* Si dangling bond (backed by two O and one Ge) near the interface of SiO2 on Ge(001), 1.1 Å into the amorphous SiO2 from interface 2, total charge +1, reaction: Si-H + H in a bond of the channel → bare Si + H2: hybrid DFT (HSE06) (remark: one path at one site in one model; the bonds that change differ from those named; more than one step, with one saddle converged; this method missed its lab check) energy of the transition state relative to the neutral dangling bond alone, H2 in the gas and a hole at the valence edge of Ge 1.14 eV
* dangling bond of Ge3≡Ge• type near the Ge(001)/GeO<sub>2</sub> interface, 1.5 Å into the Ge from interface 2, total charge +1, reaction: Ge-H + H on an anion → bare Ge + H2: hybrid DFT (HSE06) (remark: one path at one site in one model; not checked against measurements) energy of the transition state relative to the neutral dangling bond alone, H2 in the gas and a hole at the valence edge of Ge 0.81 eV
* dangling bond of Ge3≡Ge• type near the Ge(001)/Al<sub>2</sub>O<sub>3</sub> interface, 0.6 Å into the Ge from interface 2, the lower (001) face of Ge against Al2O3, total charge +1, reaction: Ge-H + H in a bond of the channel → bare Ge + H2: DFT (r2SCAN) (remark: one path at one site in one model; an end point may not be fully relaxed; more than one step, with one saddle converged; not checked against measurements) energy of the transition state relative to the neutral dangling bond alone, H2 in the gas and a hole at the valence edge of Ge 1.40 eV